DFT results

| compound | symmetry | case | functional | remark | ¹³C hyperfine tensor eigenvalue with the smallest absolute value [MHz] | ¹³C hyperfine principal value A2 (intermediate in magnitude) [MHz] | largest-magnitude principal component of the carbon-13 HFC tensor [MHz] | core contribution to A_iso(¹³C) [MHz] |
|---|---|---|---|---|---|---|---|---|
| 4H-SiC | P63mc | B on Si's site next to Be on Si's site, 4H polytype, charge 0, spin 1/2, on the hexagonal site of Si and the hexagonal site of Si, about C1 symmetry, nucleus: C with 1 Be at 1.82 Å and 3 Si at 1.86 to 1.87 Å, with the most spin | hybrid DFT (HSE06) | the cell is far too small for this state | -0.40 | -0.65 | 29.7 | -11.8 |
| carbon (C) | Fd-3m | substitutional O dopant adjacent to a substitutional N dopant, charge 0, spin 1/2, about Cs symmetry, nucleus: C with 4 C at 1.53 to 1.55 Å, 2.33 Å from the atom with the most spin | hybrid DFT (HSE06) | - | 26.4 | 26.9 | 35.7 | -2.23 |